DFT results

Formula, Space group, Theory, Mean distance from Sr to its 9 nearest neighbours [Å]
BaSrIrO4, Cmcm, r2SCAN, 2.744
ordered Ba1.5Sr0.5IrO4, "Amm2, no. 38", r2SCAN, 2.726
Ba3SrIn2Ga2O10, P1, PBEsol, 2.798